* β-Si3N4, Mg on the Si site neighboring B on the Si site, charge -2, spin 1/2, about Cs symmetry, nucleus: Si with 4 N at 1.72 to 1.74 Å, 3.36 Å from the atom with the most spin, mean of 2 alike: DD-PBE0 on HSE06 geometries site spin magnetisation (Voronoi-cell integration) 0.000 electrons
* a layer of atomic F on the stepped Ir(211) surface, 9.6 F atoms/nm²: RPBE on rescaled rev-vdW-DF2 geometries (remark: the same calculation in rev-vdW-DF2 missed its lab check on pure metals) average adsorption energy per F atom relative to HF(g) − ½ H2(g), negative if exothermic 0.31 eV
* adsorbate-free GaN(10-10), ordered monolayer of the alcohol C10H5F17O (R-OH → RO* + H*, R = 1H,1H,2H,2H-perfluorodecyl, H* on a surface anion), 1-molecule cell, 3.04 molecules/nm²: r2SCAN+rVV10 on rev-vdW-DF2 geometries (remark: this kind of calculation missed its lab check; such changes were mostly too negative) ΔWF upon coating (vacuum-level offset, band bending not included) 0.92 eV
* GaAs(110) with every top-layer Ga capped by one OH group and every top-layer As capped by one H, recoil ejection of Ga(OH) from the surface, outward momentum normal to the surface imparted to the entire Ga(OH) moiety, attached via 3 Ga–As bonds with its Ga lying 1.94 Å beneath the topmost atom, 1.35 nm² simulation cell, 0 K: r2SCAN molecular dynamics (remark: not checked against measurements; may be off, as the trajectory didn't conserve energy well) outward translational energy of desorbed Ga(OH) (estimated, 6.641 eV recoil) 0.13 eV
* bare h-La2O3(0001), I atom (bonded to 3 La of the surface) of reacted SiH2I2 (split into H2ISi (on La and O) and I (on La)), adsorption density 0.83 nm⁻²: PBEsol ΔSCF on r2SCAN+rVV10 geometries (remark: not checked against measurements; other products may be lower; a little less sure, as it converged slowly) ΔBE(I 3d5/2) vs. I bonded to Si in SiH2I2(g) -3.13 eV
* O adsorbed at 7.2 per nm² on Cl-terminated Ge(111) (one Cl on each top Ge), reaction O(g) → O(surface), simulation cell with a 1.25 nm² cross-section parallel to the surface: r2SCAN+rVV10 (remark: this method missed its lab check on metals; a rebuilt layer, which a real surface needn't reach) ΔEr averaged over coverage from 0 to this value -5.10 eV
* InSb (F-43m) with Sn on 3.12% of the Sb sites (4.5×10²⁰ cm⁻³), periodic array of neutral dopants, at the undoped r2SCAN+rVV10 lattice, no spin-orbit coupling: LAK on r2SCAN geometries (remark: the same calculation in HSE06 missed its lab check) Burstein–Moss shift ΔEBM (undoped host, rigid bands, same hole concentration) 0.399 eV, optical m* (undoped host, RBA, same hole density p) 0.380 m0, bare plasma energy for the same number of holes in the rigid bands of the undoped host 1.28 eV
* monoclinic HfO2 [P21/c], N on O's site next to Sc on Hf's site, charge +1, spin 1/2, on the O site with 3 Hf at a mean 2.08 Å, about C1 symmetry, nucleus: Hf with 7 O at 2.07 to 2.26 Å, 3.1 Å from the atom with the most spin: HSE06 (remark: the isotropic part lacks core polarization) isotropic component of the ¹⁷⁷Hf hyperfine tensor 18.3 MHz, ¹⁷⁷Hf anisotropic hyperfine parameter b (A∥ = a + 2b) 1.52 MHz
* GeS2 with an amorphous structure, reaction S-S + HBr → S-Br + H-S of one molecule with one S-S bond, at one 2.06 Å bond picked for a low transition state, with the attacked S bonded to 1 S and 1 Ge, and the leaving S to 2 S at an angle of 107° to the bond: PBE0-D3(BJ) on r2SCAN+rVV10 geometries (remark: not checked against measurements; a learned potential made the glass) energy of the pre-reaction complex relative to the gas-phase molecule and the bare glass -0.38 eV
* tetragonal SrTiO3, Os on the Ti site, total magnetic moment 3 μB for q = +1 and 2 μB for q = 0: r2SCAN + one-dimensional multiphonon theory with HSE06 coupling (remark: depends on the cell's size; may include a distortion of the host itself; such values missed their lab check badly, and real capture can be far faster) direct nonradiative multiphonon electron capture cross section at T = 300 K, initial charge state +1 1.5e-14 cm²
* shorted capacitor of wurtzite AlN (0001) on Pt(111) and under Ti-ended TiN(111), 8 cation planes thick, fcc Pt and rock-salt TiN strained to fit the film, abrupt single-domain model, polarized away from the top interface: HSE06 band edges on the r2SCAN+rVV10 line-up (remark: this method missed its lab check) electron injection barrier at the electrode from which the polarization points away 2.24 eV, Schottky barrier for electrons ΦBn (P toward the contact) 3.60 eV, depth of the valence-band maximum below the electrode Fermi level (P away from the interface) 3.47 eV, Φp (P pointing toward the interface) 2.11 eV
* interstitial O defect in the near-interface region of a SiO2/4H-SiC(11-20) stack, 0.6 Å deep in the amorphous SiO2 measured from interface #1, number of Si bonds 2 for charge +2 e and 2 for charge -2 e: TASK (remark: one site in one model; the defect moves or rebonds away from this site; the same calculation in HSE06 missed its lab check) effective U for charge state +1 -0.59 eV
* Ti [P63/mmc, #194], Cd diffusion via vacancies, substitutional on the Ti site, paired with V_Ti: r²SCAN (remark: this method missed its lab check on differences between solutes; a structure wasn't relaxed in its final electronic state) activation energy for diffusion including vacancy formation, thermal equilibrium vacancies 2.82 eV, Ea for diffusion at constant cv 0.48 eV
* monoclinic ZrO2 [P21/c], Pd on Zr's site, net spin 0 μB at charge 0 and 1 μB at charge -1: HISS generalized coordinate change ΔQ, charge states 0/-1 2.02 amu^½ Å, largest single-atom relaxation between charge states 0 and -1 0.25 Å
* amorphous SiO2 surface carrying 4.1 × 10¹⁴ OH/cm², band of the O-H stretch of weakly hydrogen-bonded OH bonded to Si (mixed with the O-H stretch of hydrogen-bonded OH bonded to Si; one mode per cell) at the reacting site before the step O-H* + O-Si(nPr)Cl2* → (O)2Si(nPr)Cl* + HCl (earlier: Si(nPr)Cl3 binds at O-H and loses Cl as HCl), cell covering 1.5 square nanometres: PBEsol (remark: one small patch, and a learned potential made the glass) average interatomic distance in the bonds that stretch 0.980 Å
* wurtzite AlN, N self-interstitial neighboring Ga on the Al site, charge -3, C1 but nearly Cs symmetry, further mode above the host's phonon bands: the only one, largest on an N with 4 Al as neighbours: r²SCAN harmonic frequency ω 1059 cm-1
* CuAu-I ordered InGaAs2 [P-4m2], Mo on Ga's site, an ordered alloy, in its lowest form at each charge: r²SCAN (remark: not checked against measurements) Ω_rel for q = +1 with EF at the valence-band maximum 4.9 Å^3, relaxation volume of the defect with charge +1, electron chemical potential at the CBM 20.3 Å^3, change in formation energy per unit tensile biaxial strain in the (001) plane for charge state +1 with the Fermi level at the valence band maximum -60 meV/%, dE_f/dε under uniaxial stress ∥ [100] (tetragonal setting, tensile ε > 0, charge state +1, EF = E_VBM) -30 meV/%
* gaseous HfCl3(OSiH3), name: trichloro(siloxo)hafnium: binary-encounter-Bethe (BEB) theory on G0W0 levels//ωB97X-D3(BJ) (remark: not checked against measurements) Maxwellian-averaged ionization rate coefficient at an electron temperature of 2 eV 2.9e-16 m³/s, Maxwellian-averaged ionization rate coefficient at an electron temperature of 3 eV 3.1e-15 m³/s, Maxwellian-averaged ionization rate coefficient at an electron temperature of 5 eV 2.4e-14 m³/s, Maxwellian-averaged ionization rate coefficient at an electron temperature of 10 eV 1.3e-13 m³/s
* reaction SiHCl3* → SiHCl2* + Cl* on Si-terminated PtSi(011) (axes b < a < c) precovered with 6.3 Cl per nm², 1.58 nm² of surface per periodic cell: harmonic transition-state theory on RPBE//rev-vdW-DF2 (remark: the barrier may be too high, as the path starts above the reactants' lowest state; the surface itself rearranges; the reactant is unbound in this method, so this means little) log10 k_fwd (s⁻¹) at 200 °C -23.9, log10 k_fwd (s⁻¹) at 300 °C -17.7, log10 k_fwd (s⁻¹) at 400 °C -13.3
* an O vacancy near the interface of orthorhombic HfO2(100) on amorphous SiO2, 3.0 Å into the orthorhombic HfO2 from interface 1, total charge 0, reaction: among the atoms of the O vacancy + H2, a step that breaks Hf-H and forms Hf-H and Hf-H: RPBE (remark: one path at one site in one model; the start was held apart, and is no minimum; not checked against measurements) initial-state energy on the reaction path, measured from the bare neutral site and isolated H2 -0.07 eV
* the gas-phase protolysis Pt(CH3)2(cod) + PH3 → Pt(CH3)(PH2)(cod) + CH4, cod: 1,5-cyclooctadiene: PBE0-D3(BJ)//ωB97X-D3(BJ) (remark: the same calculation in ωB97M-V missed its lab check on activation energies) relative enthalpy ΔH of the singlet TS in step 1 of 2 at 298 K (separated reactants as zero) 76.7 kJ mol⁻¹
* the aqueous cleavage of the Si-Si bond of SiH(OSiH3)(SiH3)-SiH3 (a cluster model of silicon's native oxide) by water (helped by H3PO4), 3 further explicit waters, etchant at 1 mol/L, associative path: ωB97M-V/C-PCM//B3LYP-D4 (remark: this method missed its lab check) ΔGRC relative to isolated reactants (T = 25 °C) 31.1 kJ mol⁻¹, Gibbs free energy of the first transition state (Si-O bond formation and H transfer) relative to the separated reactants at 25 °C 129.5 kJ mol⁻¹, free energy of intermediate 1 (adduct) at 25 °C with respect to the separated reactants 108.5 kJ mol⁻¹, ΔG(TS2, Si–Si cleavage) vs. separated reactants at 25 °C 134.1 kJ mol⁻¹, ΔG(IM2) relative to isolated reactants (bond cleaved, new group on central atom, T = 25 °C) 93.8 kJ mol⁻¹, ΔG(separated reactants → product complex) at 25 °C -71.2 kJ mol⁻¹
* polar orthorhombic (Pca21) HfO2 with Sc on 12.5% of the cation sites and compensating vacancies on 3.12% of the O sites, clamped to the polar phase's (001) plane at +2% biaxial strain, in its own lowest orientation, one quasi-random Hf28Sc4O62 cell: r2SCAN+rVV10 volume/cation 33.83 Å^3, mean of the two in-plane normal stresses (positive in tension) 6.3 GPa
* HfZrO4 [Pc, #7], Y on the Zr site, polar orthorhombic phase, Hf and Zr in alternate (001) planes, charge +1, spin 1, about C1 symmetry, nucleus: O with 2 Hf at 2.06 to 2.34 Å, 1 Zr at 2.18 Å and 1 O at 2.34 Å, 2.93 Å from the atom with the most spin: PBEsol on HSE06 geometries (remark: a lower, rearranged state exists) isotropic part of the ¹⁷O hyperfine tensor -13.0 MHz, electron–nuclear dipolar coupling constant T for ¹⁷O (A∥ = A_iso + 2T) -23.5 MHz, ¹⁷O NQCC -4.53 MHz, site spin magnetisation (Voronoi-cell integration) 0.333 electrons